Calculated properties

atomic N adsorbed on N-terminated ε-TaN(10-11) | rev-vdW-DF2 | shortest N–Ta bond length between adsorbate and surface 1.99 angstrom